Relaxed structures from a DFT study of these cases:
- Ir in place of one Rh atom in the top plane of the Rh(111) surface
- Ir in place of one Rh atom 2.2 Å below the Rh(111) surface
- Ir in place of one Rh atom 4.3 Å below the Rh(111) surface

They can include metastable forms, forms that only their symmetry keeps from distorting, and reference structures, such as a clean host or a free molecule. Many lattices were held, and may come from another functional. Learned potentials proposed many of the starting structures, and made any amorphous part.

A slab (1 Ir and 53 Rh atoms), relaxed in rev-vdW-DF2 with the first 18 atoms held:
54
Lattice="8.0755 0 0 -4.0377 6.9936 0 0 0 24.5" pbc="T T F"
Rh 1.346 0.777 5.5
Rh 4.038 0.777 5.5
Rh 6.73 0.777 5.5
Rh 0 3.108 5.5
Rh 2.692 3.108 5.5
Rh 5.384 3.108 5.5
Rh -1.346 5.439 5.5
Rh 1.346 5.439 5.5
Rh 4.038 5.439 5.5
Rh 0 0 7.698
Rh 2.692 0 7.698
Rh 5.384 0 7.698
Rh -1.346 2.331 7.698
Rh 1.346 2.331 7.698
Rh 4.038 2.331 7.698
Rh -2.692 4.662 7.698
Rh 0 4.662 7.698
Rh 2.692 4.662 7.698
Rh 0 1.554 9.877
Rh 2.692 1.554 9.877
Rh 5.384 1.554 9.872
Rh -1.346 3.885 9.877
Rh 1.346 3.885 9.876
Rh 4.038 3.885 9.877
Rh -2.692 6.216 9.877
Rh 0 6.217 9.877
Rh 2.691 6.217 9.877
Rh 1.346 0.777 12.086
Rh 4.039 0.778 12.084
Rh 6.728 0.778 12.084
Rh -0.001 3.108 12.089
Rh 2.692 3.108 12.089
Rh 5.384 3.107 12.084
Rh -1.346 5.439 12.086
Rh 1.346 5.44 12.089
Rh 4.037 5.439 12.086
Rh 2.698 0.004 14.268
Rh 5.384 0.001 14.277
Rh 8.069 0.004 14.268
Rh -1.347 2.331 14.276
Rh 1.346 2.335 14.271
Rh 4.038 2.331 14.277
Rh 0.003 4.66 14.271
Rh 2.688 4.66 14.271
Rh 5.384 4.655 14.268
Rh 0.008 1.541 16.435
Rh 2.683 1.54 16.435
Rh 5.384 1.554 16.432
Rh -1.354 3.899 16.435
Rh 1.346 3.886 16.427
Rh 4.045 3.9 16.435
Ir -2.692 6.217 16.397
Rh -0.017 6.216 16.435
Rh 2.708 6.215 16.435

A slab (1 Ir and 53 Rh atoms), relaxed in rev-vdW-DF2 with the first 18 atoms held:
54
Lattice="8.0755 0 0 -4.0377 6.9936 0 0 0 24.5" pbc="T T F"
Rh 1.346 0.777 5.5
Rh 4.038 0.777 5.5
Rh 6.73 0.777 5.5
Rh 0 3.108 5.5
Rh 2.692 3.108 5.5
Rh 5.384 3.108 5.5
Rh -1.346 5.439 5.5
Rh 1.346 5.439 5.5
Rh 4.038 5.439 5.5
Rh 0 0 7.698
Rh 2.692 0 7.698
Rh 5.384 0 7.698
Rh -1.346 2.331 7.698
Rh 1.346 2.331 7.698
Rh 4.038 2.331 7.698
Rh -2.692 4.662 7.698
Rh 0 4.662 7.698
Rh 2.692 4.662 7.698
Rh 0 1.555 9.877
Rh 2.692 1.554 9.877
Rh 5.384 1.554 9.877
Rh -1.344 3.886 9.876
Rh 1.344 3.886 9.876
Rh 4.038 3.885 9.877
Rh -2.691 6.216 9.877
Rh 0 6.214 9.876
Rh 2.691 6.216 9.877
Rh 1.342 0.775 12.086
Rh 4.038 0.78 12.092
Rh 6.734 0.775 12.086
Rh 0 3.109 12.089
Rh 2.694 3.107 12.092
Rh 5.381 3.107 12.092
Rh -1.345 5.439 12.089
Rh 1.345 5.439 12.088
Rh 4.038 5.444 12.086
Rh 0 0 14.272
Rh 2.694 0.004 14.274
Rh 5.382 0.004 14.274
Rh 1.35 2.331 14.274
Ir 4.037 2.331 14.283
Rh 6.726 2.331 14.274
Rh 0 4.663 14.276
Rh 2.694 4.659 14.274
Rh 5.382 4.659 14.274
Rh -0.001 1.552 16.429
Rh 2.693 1.555 16.434
Rh 5.382 1.556 16.434
Rh -1.34 3.889 16.435
Rh 1.34 3.889 16.435
Rh 4.037 3.883 16.434
Rh -2.694 6.218 16.429
Rh -0.001 6.21 16.435
Rh 2.694 6.218 16.429

A slab (1 Ir and 53 Rh atoms), relaxed in rev-vdW-DF2 with the first 18 atoms held:
54
Lattice="8.0755 0 0 -4.0377 6.9936 0 0 0 24.5" pbc="T T F"
Rh 1.346 0.777 5.5
Rh 4.038 0.777 5.5
Rh 6.73 0.777 5.5
Rh 0 3.108 5.5
Rh 2.692 3.108 5.5
Rh 5.384 3.108 5.5
Rh -1.346 5.439 5.5
Rh 1.346 5.439 5.5
Rh 4.038 5.439 5.5
Rh 0 0 7.698
Rh 2.692 0 7.698
Rh 5.384 0 7.698
Rh -1.346 2.331 7.698
Rh 1.346 2.331 7.698
Rh 4.038 2.331 7.698
Rh -2.692 4.662 7.698
Rh 0 4.662 7.698
Rh 2.692 4.662 7.698
Rh 0 1.554 9.879
Rh 2.692 1.558 9.876
Rh 5.384 1.554 9.879
Rh -1.346 3.886 9.881
Rh 1.35 3.883 9.876
Rh 4.034 3.883 9.876
Rh -2.691 6.216 9.881
Rh 0 6.216 9.881
Rh 2.692 6.217 9.879
Rh 1.348 0.773 12.09
Rh 4.036 0.773 12.09
Rh 6.73 0.777 12.09
Rh -0.003 3.112 12.09
Rh 2.692 3.108 12.089
Rh 5.387 3.112 12.09
Ir -1.346 5.44 12.091
Rh 1.341 5.44 12.09
Rh 4.043 5.44 12.09
Rh 2.692 0.001 14.273
Rh 5.387 0.002 14.279
Rh 8.073 0.002 14.279
Rh 1.347 2.332 14.275
Rh 4.038 2.332 14.275
Rh 6.73 2.328 14.279
Rh -2.692 4.662 14.273
Rh 0.001 4.662 14.273
Rh 2.692 4.662 14.275
Rh 0.002 1.555 16.433
Rh 2.692 1.555 16.434
Rh 5.382 1.556 16.433
Rh -1.345 3.886 16.433
Rh 1.347 3.885 16.434
Rh 4.038 3.885 16.434
Rh -2.691 6.217 16.433
Rh 0 6.216 16.433
Rh 2.692 6.214 16.433
